DFT (r2SCAN) run on SrGe₇P₁₂ [R3̄] finished: mean force-constant self-term for Sr = 12 N/m, mean force-constant self-term for Ge = 207 N/m, mean force-constant self-term for P = 175 N/m